Relaxed structures from a DFT study of the reaction Si2H6* → 2 SiH3* on Ru/Si-terminated CsCl-type RuSi(110) precovered with 6.2 CO per nm²

They can include metastable forms and reference structures, such as a clean host or a free molecule. Learned potentials proposed many of the starting structures, and made any amorphous part.

A slab (C6O6Ru32Si32), relaxed in rev-vdW-DF2 with the first 32 atoms held:
76
Lattice="10.1525 0 0 -3.3842 9.5719 0 0 0 25" pbc="T T F"
Ru 0.846 1.196 6
Si 3.384 1.196 6
Ru 5.922 1.196 6
Si 8.46 1.196 6
Si 0 3.59 6
Ru 2.538 3.59 6
Si 5.076 3.59 6
Ru 7.614 3.59 6
Ru -0.846 5.982 6
Si 1.692 5.982 6
Ru 4.23 5.982 6
Si 6.768 5.982 6
Si -1.692 8.375 6
Ru 0.846 8.375 6
Si 3.384 8.375 6
Ru 5.922 8.375 6
Si 0 0 8.072
Ru 2.538 0 8.072
Si 5.076 0 8.072
Ru 7.614 0 8.072
Ru -0.846 2.393 8.072
Si 1.692 2.393 8.072
Ru 4.23 2.393 8.072
Si 6.768 2.393 8.072
Si -1.692 4.786 8.072
Ru 0.846 4.786 8.072
Si 3.384 4.786 8.072
Ru 5.922 4.786 8.072
Ru -2.538 7.179 8.072
Si 0 7.179 8.072
Ru 2.538 7.179 8.072
Si 5.076 7.179 8.072
Ru 5.874 1.23 10.118
Ru 4.278 5.949 10.118
Ru 5.996 8.325 10.134
Ru 0.772 8.426 10.134
Si 3.384 8.376 10.133
Ru 0.816 1.214 10.167
Si 3.378 1.202 10.166
Si 8.435 1.166 10.159
Si 0 3.59 10.162
Ru 2.533 3.593 10.175
Si 5.076 3.589 10.159
Ru 7.62 3.586 10.175
Ru -0.816 5.965 10.167
Si 1.717 6.013 10.159
Si 6.774 5.976 10.166
Si -1.692 8.375 10.156
Ru 2.531 7.235 12.074
Ru 4.238 9.516 12.074
Si 6.754 2.307 12.197
Si 1.655 2.393 12.196
Si -1.654 4.786 12.196
Si 3.398 4.872 12.197
Si 0.045 7.193 12.199
Si 6.724 9.558 12.199
Ru 2.474 0.047 12.315
Ru 4.268 2.367 12.303
Ru 9.245 2.407 12.348
Ru 0.908 4.772 12.348
Ru 5.883 4.81 12.303
Ru -2.475 7.131 12.315
Si 5.028 7.18 12.316
Si 1.741 9.571 12.317
C 9.253 2.239 14.236
C 3.989 2.594 14.177
C 6.163 4.584 14.177
C 0.899 4.939 14.236
C 7.546 7.205 14.214
C -0.779 9.545 14.214
O 3.801 2.751 15.304
O 6.351 4.427 15.305
O 9.252 2.133 15.386
O 0.899 5.045 15.386
O 7.455 7.251 15.363
O -0.687 9.499 15.363
